Simulation summary

Calculations on the etch step (*Si)(*SiH)2SiH + HF(g) + H2O(g) → (*Si)(*SiH)SiHF + *SiH2 + H2O(g) (HF breaking the Si-Si chain bond, with H2O as the proton's relay) on Si(110), with one H on each top Si atom (1.25 nm² cell) with rev-vdW-DF2//r²SCAN+rVV10 (remark: r2SCAN+rVV10 missed its lab check on barriers; a lower path may exist) yield an E(TS) − E(adsorbed reactants) of 1.86 eV, an E(TS) − E(separated reactants) of 1.21 eV and an E(TS) − E(adsorbed products) of 1.52 eV.
With ωB97M-V//r²SCAN+rVV10, we obtain for (cyclopentadienyl)tris(dimethylamido)hafnium adsorbed on a full inhibitor layer of trimethoxy(propyl)silane (bound by Si(nPr)(OMe)3 + H* → SiC5H13O2* + CH4O; 2.8 per nm²), less one molecule per cell, on amorphous SiO₂ surface bearing 4.1 OH groups per nm² (1.45 nm² cell) (remark: not checked against measurements; one patch of a glass that a learned potential made; the adsorbed precursor has a lower state, perhaps behind a barrier; the slab has a lower form) an energy of molecular adsorption, with negative values meaning bound of -1.05 eV.
With transition-state theory on r²SCAN+rVV10, we obtain for the reaction [C5H7O2]* + Ru(EtCp)2 → EtCp* + [C5H7O2]Ru(EtCp)* (Ru(EtCp)2 = bis(ethylcyclopentadienyl)ruthenium) at a full inhibitor layer of acetylacetone (enol) (bound by Hacac + OH* → C5H7O2* + H2O; 2.8 per nm²) on wurtzite CoO(0001) with 5.7 bridging OH per nm² (a model of cobalt's native oxide) (1.40 nm² cell, gas at 10 Pa) (remark: not checked against measurements; a structure isn't fully relaxed; from a constrained structure, not a true saddle; with estimated vibrations) a log10 of the pre-exponential factor for the reaction from the adsorbed state in s⁻¹ at 250 °C of 13.3 and a log k (base 10, k in s⁻¹) for the surface reaction from the adsorbed state at 250 °C of -49.4.
With DD-PBE0 on HSE06 geometries, we obtain for the V_P defect in zinc-blende InP (charge 0, spin 1/2, about D2d symmetry, nucleus: In with 4 P at 2.56 to 2.57 Å, 4.33 Å from the atom with the most spin, mean of 8 alike) (remark: this charge is never the stable one; a mean over unlike nuclei or directions; the isotropic part lacks core polarization) an A_iso(¹¹⁵In) of 65.3 MHz and a ¹¹⁵In anisotropic HF coupling A_aniso (A∥ = A_iso + 2A_aniso) of 4.02 MHz.
Calculations on an O atom (bonded to 3 In and 1 Ga; 3.05 Å from the defect) at an O vacancy (charge +2; the missing O was bonded to 1 In, 1 Ga and 1 Zn; nearest metals Zn at 2.2 Å, Ga at 2.5 Å, In at 2.7 Å, Ga at 3.2 Å and In at 3.4 Å) in melt-quenched amorphous InGaZnO₄ (quench rate 3 K/ps) with LAK on r²SCAN geometries (remark: such values missed their lab check; a learned potential made the glass) yield a ¹⁷O quadrupolar coupling constant C_Q of -2.35 MHz.
Calculations on the reaction PF2* → PF* + F* on Ir(111) with RPBE//rev-vdW-DF2 yield a transition-state energy relative to the adsorbed reactant of 1.09 eV.
Calculations on rhombohedral Ir₃CaSi₇ (R3̄c) (r2SCAN structure) with LAK + Boltzmann transport with a constant relaxation time (remark: the same calculation in r2SCAN missed its lab check on Hall coefficients for a constant mean free path) yield a weak-field ordinary Hall coefficient at 295 K with the magnetic field along the a axis of 4.54 ×10⁻¹⁰ m³/C, an ordinary Hall resistivity per unit field ρH/B at 295 K for weak B along c (negative for electron-like conduction) of 8.20 ×10⁻¹⁰ m³/C and an ordinary ⟨RH⟩ (295 K, B → 0, orientation average) of 5.76 ×10⁻¹⁰ m³/C.
With rev-vdW-DF2, we obtain for the elementary step cyclo[CH(SiI₂)CHCHCHCH]* → cyclo[CH(SiI)CHCHCHCH]* + I* over Si-terminated PtSi(011) (lattice parameters b < a < c) (remark: not checked against measurements) an energy of reaction with all species adsorbed separately of -0.30 eV.
With optB88-vdW//rev-vdW-DF2, we obtain for atomic hydrogen adsorbed as a layer on Al/Ru-terminated RuAl(110) (1.01 nm² cell) (remark: not checked against measurements) an average formation energy per adsorbate with respect to H₂ gas, 15.8 adsorbates/nm² of -0.49 eV, an average formation energy per adsorbate with respect to H₂ gas, 17.8 adsorbates/nm² of -0.45 eV, an average formation energy per adsorbate with respect to H₂ gas, 21.7 adsorbates/nm² of -0.40 eV and an average formation energy per adsorbate with respect to H₂ gas, 23.7 adsorbates/nm² of -0.37 eV.
With rev-vdW-DF2, we obtain for the surface reaction AlH₂_ads → AlH_ads + H_ads on CoAl(110), Al/Co termination a stretched Al-H bond length in the TS geometry (bond breaking) of 2.32 Å, an abs(ν_imag) at the TS, rigid slab of 402 cm-1 and a net atomic Bader charges summed over the adsorbate in the transition state of 0.64 e.
Calculations on the gas-phase reaction Co(CO)2(NO)(PMe3) → Co(CO)2(NO) + PMe3 with a collision-limit estimate on r²SCAN-D4//PBE0-D3(BJ) (remark: not checked against measurements; the functionals disagree widely; the program warned about an electronic state) yield an upper bound on log10(k∞/s⁻¹) at 200 °C of -4.2, an upper bound on log10(k∞/s⁻¹) at 300 °C of -0.1 and an upper bound on log10(k∞/s⁻¹) at 400 °C of 2.8.
With RPBE//rev-vdW-DF2, we obtain for monoclinic ZrF₄ (P2₁/c) (remark: on a k-mesh that can miss the band edges) a computed VBM–CBM gap of 5.68 eV.
With rev-vdW-DF2, we obtain for the band of the rock of SiH2 bonded to two Ge (one mode per cell) at the reacting site before the step Cl* + H* → HCl(g) (with both atoms from the first of two neighbouring top atoms that aren't dimerised (SiH-Cl and SiH-H); each site atom also has an outer H) on otherwise H-covered Ge(001)-2×1, with its top layer of Si (2.6 nm² cell) an ω_harm of 358 cm-1.
Calculations on fluorine diffusion in bulk body-centered cubic tungsten with PBEsol (remark: the same calculation in r2SCAN missed its lab check) yield an E(substitutional F) − E(most stable F state there) of 0.00 eV and a relative energy of interstitial F, referenced to the most stable F state there of 0.68 eV.
Calculations on the reaction C2H4(g) → C2H4* (addition to dangling bonds; one C atom bonds to each site) at the two atoms of one dimer (bare Ge and bare Ge) on otherwise H-passivated Si(001)-2×1 surface (2.36 nm² cell) with transition-state theory on r²SCAN+rVV10 (remark: this method missed its lab check on barriers) yield a log10 of the rate coefficient in s⁻¹ for crossing the barrier out of the adsorbed state at 800 °C of 10.9 and a log10 of the rate coefficient in s⁻¹ for crossing the barrier out of the adsorbed state at 1000 °C of 11.1.
With rev-vdW-DF2, we obtain for Hf(N(CH3)2)Cp adsorbed on Hf/N-terminated HfN(100) (remark: the program warned about an electronic state) an adsorbate net charge from Bader charge analysis of -0.18 e, a Δφ on adsorption at 1.03 nm² per adsorbate of 0.00 eV and an ω_max of the adsorbate (harmonic) of 3150 cm-1.
With ωB97M-V//ωB97X-D3(BJ), we obtain for the dissociation of TiF₂Cl into TiF₂ and Cl in the gas phase (remark: not checked against measurements) a bond dissociation energy D_0 of 4.75 eV.
Calculations on the Hᵢ defect in 3C-GaP with HSE06 yield a max. stable charge state q of 1 e and a lowest thermodynamically stable charge state of -1 e.
With r²SCAN + T-matrix and Boltzmann transport, we obtain for the Ca_Ga defect in wurtzite GaN (P6₃mc) (charge -1, no free-carrier scattering, 1e20 defects/cm³, averaged over directions) (remark: this method missed its lab check on dopants that give free carriers) a LTC at 300 K with the defect modelled solely by its mass difference ΔM of 191 W/(m K).
Calculations on gaseous CH3CH(CH3)NCHCH3 with PBE0-D3(BJ) yield a nearest-neighbor C-H distance of 1.090 Å, a max. C-H bond length of 1.10 Å, a nearest-neighbour C–C distance of 1.490 Å, a longest C–C bond distance of 1.52 Å, a nearest-neighbor C-N distance of 1.260 Å and a max. C-N bond length of 1.45 Å.
With optB88-vdW//rev-vdW-DF2, we obtain for SiH₃CH₃_ads → SiH₂CH₃_ads + H_ads on silicon-terminated NiSi₂(111) (remark: the same calculation in rev-vdW-DF2 missed its lab check) a transition-state energy relative to the adsorbed reactant of 0.81 eV and an apparent activation energy relative to the gas-phase reactant of 0.47 eV.
Calculations on the reaction SiH* → H* + Si* on Si-terminated C54-TiSi2(111) with optB88-vdW//rev-vdW-DF2 (remark: not checked against measurements; the surface itself rearranges) yield an energy of reaction with all species adsorbed separately of -0.10 eV.
Calculations on polar orthorhombic (Pca21) Hf0.5Zr0.5O2 with Cr on 12.5% of the cation sites and compensating vacancies on 3.12% of the O sites (stress-free, one quasi-random Hf14Zr14Cr4O62 cell, single domain, axis 1 the long one and 3 along the polarization as counted from fluorite) with PBEsol (remark: not checked against measurements) yield a piezoelectric coefficient e33 of -1.91 C m⁻², a piezoelectric coefficient e31 of -1.22 C m⁻², a piezoelectric coefficient e32 of -1.32 C m⁻², a piezoelectric coefficient e15 of -0.13 C m⁻² and a piezoelectric coefficient e24 of 0.56 C m⁻².
With LC-ωPBE-D3(BJ)/SMD//B3LYP-D4, we obtain for Si–O bond cleavage by H₃PO₄ in the low-k organosilicate cluster model Si(OSiH₃)₂(CH₃)-OSiH₃ in aqueous solution (3 further explicit waters, etchant at 1 mol/L, associative path) (remark: this method missed its lab check) a maximum Gibbs energy rise from the reactants or any minimum to a later transition state at 25 °C of 86.3 kJ/mol and a log₁₀(k_TST/s⁻¹) per bond (25 °C, [etchant] = 1 M) of -2.3.
With detailed balance with unit sticking on r²SCAN+rVV10//rev-vdW-DF2, we obtain for chd adsorbed on Cu(111) (chd: 1,3-cyclohexadiene) (remark: the same calculation in rev-vdW-DF2 missed its lab check on binding energies) a log₁₀ of the desorption rate coefficient in s⁻¹ at 200 °C of 6.2, a log₁₀ of the desorption rate coefficient in s⁻¹ at 300 °C of 7.9 and a log₁₀ of the desorption rate coefficient in s⁻¹ at 400 °C of 9.1.
Calculations on gaseous InMe3(thf)⁺ (doublet, cation of: trimethyl(tetrahydrofuran)indium) with ωB97X-D3(BJ) yield a Hirshfeld charge of the indium atom of 0.65 e, a least positive Hirshfeld (stockholder) charge on one coordinated methyl group of -0.08 e, a highest signed partial charge on one Me ligand (Hirshfeld partitioning) of 0.18 e, a Hirshfeld charge on the tetrahydrofuran ligand of 0.32 e, a Hirshfeld spin on In of 0.12 and a minimum Hirshfeld spin population of an individual coordinated methyl group of 0.04.
With PBE0-D3(BJ), we obtain for the gas-phase reaction HfCp2Cl2 + H2O → HfCpCl2(OH) + CpH (remark: not checked against measurements) a 298 K reaction enthalpy of 14.7 kJ/mol and a reaction entropy change at 298 K, 1 bar of 59 J/(mol K).
With r²SCAN + transition-state theory, we obtain for H₂ as a molecular interstitial in an amorphous oxide with cation composition In:Zn = 1:2 (mean over sites beside voids) (remark: a learned potential made the glass; not checked against measurements) a log10 of the per-second rate of H₂ relocation over the lowest barrier, 0 charge state, 100 °C of -2.8, a log10 of the per-second rate of H₂ relocation over the lowest barrier, 0 charge state, 250 °C of 1.6 and a log10 of the per-second rate of H₂ relocation over the lowest barrier, 0 charge state, 400 °C of 4.0.
With LDA, we obtain for the polar Pca2₁ phase of HfO₂ with 6.25 cat.% Al and 6.25 cat.% Ta ((001) film at 0% biaxial strain, one quasi-random Hf28Al2Ta2O64 cell) (remark: not checked against measurements) a mean strain-clamped static permittivity, electronic plus ionic of 21.6, an ε⊥ (static, normal to the film plane, fixed strain) of 22.2, an orientationally averaged ε∞ of 5.15, an εaa(0) at fixed strain, a being the long axis of 18.8, a κ along b (static, fixed strain) of 23.9 and an εcc(0) at fixed strain, c being the polar axis of 22.2.
Calculations on the aqueous Si(OH)₂F-H + OH⁻ reaction (Si-H bond broken) (3 further explicit waters, etchant at 1 mol/L, associative path) with B3LYP-D4/C-PCM (remark: this method missed its lab check) yield a ΔG at 25 °C from the lower to the upper of the two points defining the ωB97M-V barrier of 49.7 kJ/mol.
With r2SCAN, we obtain for vanadium on the molybdenum sublattice at the γus configuration for (110) slip by 1/2[11̄1] in cubic Mo (Im3̄m) (remark: not checked against measurements) a segregation energy at the site closest to the fault plane (negative = bound) of 0.063 eV, a segregation energy at the lowest-energy site near the fault (negative = bound) of 0.014 eV and a Δγ per 1% of sites (dilute random solution estimate) of 5.4 mJ/m².
Calculations on Si–Si bond oxidation by H₂O₂ in water at a SiF₂-Si edge site of the H-capped Si10 cage cluster modeling Si(100) (3 further explicit waters, etchant at 1 mol/L, multistep oxidation) with r²SCAN-D4/SMD//B3LYP-D4 (remark: this method missed its lab check) yield a maximum Gibbs energy rise from the reactants or any minimum to a later transition state at 25 °C of 31.9 kJ/mol and a log₁₀(k_TST/s⁻¹) per bond (25 °C, [etchant] = 1 M) of 7.2.